gas-phase reaction AsCl2(NEtMe) → AsCl2 + NEtMe by a collision-limit estimate on r²SCAN-D4//PBE0-D3(BJ) (remark: not checked against measurements) → log10 of an upper bound on the high-pressure rate constant in s⁻¹ (200 °C) -5.2, log10 of an upper bound on the high-pressure rate constant in s⁻¹ (300 °C) -0.9, log10 of an upper bound on the high-pressure rate constant in s⁻¹ (400 °C) 2.1
the gas-phase reaction TiCl3(OSiMe3) → TiCl3 + OSiMe3 by a collision-limit estimate on ωB97M(2)//PBE0-D3(BJ) (remark: not checked against measurements) → log10 of an upper bound on the high-pressure rate constant in s⁻¹ (200 °C) -34.3, log10 of an upper bound on the high-pressure rate constant in s⁻¹ (300 °C) -25.1, log10 of an upper bound on the high-pressure rate constant in s⁻¹ (400 °C) -18.6
gas-phase reaction ScCl3(NMe3) → ScCl3 + NMe3 by a collision-limit estimate on PBE0-D3(BJ) (remark: not checked against measurements) → log10 of an upper bound on the high-pressure rate constant in s⁻¹ (200 °C) -0.7, log10 of an upper bound on the high-pressure rate constant in s⁻¹ (300 °C) 2.7, log10 of an upper bound on the high-pressure rate constant in s⁻¹ (400 °C) 5.0
gas-phase reaction RhBr2 → RhBr + Br by a collision-limit estimate on ωB97M-V//PBE0-D3(BJ) (remark: not checked against measurements; unsure, as CCSD(T) disagrees; spin-orbit coupling is treated only roughly) → log10 of an upper bound on the high-pressure rate constant in s⁻¹ (200 °C) -9.2, log10 of an upper bound on the high-pressure rate constant in s⁻¹ (300 °C) -4.7, log10 of an upper bound on the high-pressure rate constant in s⁻¹ (400 °C) -1.6
gas-phase reaction ReCp(CO)2(CNMe) → ReCp(CO)(CNMe) + CO, CNMe: methyl isocyanide by a collision-limit estimate on r²SCAN-D4//PBE0-D3(BJ) (remark: not checked against measurements; a ground state's spin is unsure) → log10 of an upper bound on the high-pressure rate constant in s⁻¹ (200 °C) -16.8, log10 of an upper bound on the high-pressure rate constant in s⁻¹ (300 °C) -10.8, log10 of an upper bound on the high-pressure rate constant in s⁻¹ (400 °C) -6.5
the gas-phase reaction Ti(nPr)(NMe2)3 → Ti(NMe2)3 + nPr by a collision-limit estimate on CCSD(T)//PBE0-D3(BJ) (remark: not checked against measurements) → log10 of an upper bound on the high-pressure rate constant in s⁻¹ (200 °C) -9.8, log10 of an upper bound on the high-pressure rate constant in s⁻¹ (300 °C) -4.6, log10 of an upper bound on the high-pressure rate constant in s⁻¹ (400 °C) -0.9
gas-phase reaction AlH2(NH2) → AlH2 + NH2 by a collision-limit estimate on CCSD(T)//PBE0-D3(BJ) (remark: not checked against measurements) → log10 of an upper bound on the high-pressure rate constant in s⁻¹ (200 °C) -32.2, log10 of an upper bound on the high-pressure rate constant in s⁻¹ (300 °C) -23.4, log10 of an upper bound on the high-pressure rate constant in s⁻¹ (400 °C) -17.3
gas-phase reaction ZnMe(CH2tBu) → ZnMe + CH2tBu by a collision-limit estimate on CCSD(T)//PBE0-D3(BJ) (remark: not checked against measurements) → log10 of an upper bound on the high-pressure rate constant in s⁻¹ (200 °C) -15.6, log10 of an upper bound on the high-pressure rate constant in s⁻¹ (300 °C) -9.5, log10 of an upper bound on the high-pressure rate constant in s⁻¹ (400 °C) -5.3
the gas-phase reaction HfCp(OH)3 → HfCp(OH)2 + OH by a collision-limit estimate on r²SCAN-D4//PBE0-D3(BJ) (remark: not checked against measurements) → log10 of an upper bound on the high-pressure rate constant in s⁻¹ (200 °C) -38.2, log10 of an upper bound on the high-pressure rate constant in s⁻¹ (300 °C) -28.6, log10 of an upper bound on the high-pressure rate constant in s⁻¹ (400 °C) -21.8
gas-phase reaction Zr(CH2SiMe3)(NMe2)3 → Zr(NMe2)3 + CH2SiMe3 by a collision-limit estimate on PBE0-D3(BJ) (remark: not checked against measurements) → log10 of an upper bound on the high-pressure rate constant in s⁻¹ (200 °C) -13.9, log10 of an upper bound on the high-pressure rate constant in s⁻¹ (300 °C) -7.9, log10 of an upper bound on the high-pressure rate constant in s⁻¹ (400 °C) -3.6
gas-phase reaction SeH(iBu) → SeH + iBu by a collision-limit estimate on r²SCAN-D4//PBE0-D3(BJ) (remark: not checked against measurements) → log10 of an upper bound on the high-pressure rate constant in s⁻¹ (200 °C) -9.0, log10 of an upper bound on the high-pressure rate constant in s⁻¹ (300 °C) -4.3, log10 of an upper bound on the high-pressure rate constant in s⁻¹ (400 °C) -0.9
the gas-phase reaction [Sc(vinyl)3]2 → 2 Sc(vinyl)3 by a collision-limit estimate on ωB97M(2)//PBE0-D3(BJ) (remark: not checked against measurements) → log10 of an upper bound on the high-pressure rate constant in s⁻¹ (200 °C) 0.8, log10 of an upper bound on the high-pressure rate constant in s⁻¹ (300 °C) 4.2, log10 of an upper bound on the high-pressure rate constant in s⁻¹ (400 °C) 6.5
gas-phase reaction Hf(NMe2)3(OiPr) → Hf(NMe2)2(OiPr) + NMe2 by a collision-limit estimate on r²SCAN-D4//PBE0-D3(BJ) (remark: not checked against measurements) → log10 of an upper bound on the high-pressure rate constant in s⁻¹ (200 °C) -19.9, log10 of an upper bound on the high-pressure rate constant in s⁻¹ (300 °C) -12.9, log10 of an upper bound on the high-pressure rate constant in s⁻¹ (400 °C) -8.0
gas-phase reaction ReCl → Re + Cl by a collision-limit estimate on ωB97M-V//PBE0-D3(BJ) (remark: not checked against measurements; a ground state's spin is unsure) → log10 of an upper bound on the high-pressure rate constant in s⁻¹ (200 °C) -18.8, log10 of an upper bound on the high-pressure rate constant in s⁻¹ (300 °C) -13.0, log10 of an upper bound on the high-pressure rate constant in s⁻¹ (400 °C) -8.9
gas-phase reaction Si(CF3)(OMe)3 → Si(OMe)3 + CF3 by a collision-limit estimate on PBE0-D3(BJ) (remark: not checked against measurements) → log10 of an upper bound on the high-pressure rate constant in s⁻¹ (200 °C) -20.7, log10 of an upper bound on the high-pressure rate constant in s⁻¹ (300 °C) -13.6, log10 of an upper bound on the high-pressure rate constant in s⁻¹ (400 °C) -8.7
gas-phase reaction HfCl4(NH3) → HfCl4 + NH3 by a collision-limit estimate on r²SCAN-D4//PBE0-D3(BJ) (remark: not checked against measurements) → log10 of an upper bound on the high-pressure rate constant in s⁻¹ (200 °C) 6.8, log10 of an upper bound on the high-pressure rate constant in s⁻¹ (300 °C) 8.6, log10 of an upper bound on the high-pressure rate constant in s⁻¹ (400 °C) 9.8